* Sc5Sb (Cmmm), at 0.5 GPa: SCAN+rVV10 density of states within about 0.2 eV of the Fermi level 1.507 states/eV per atom
* AuCu3-type PuAl3: OFR2 volume 18.7 Å³ per atom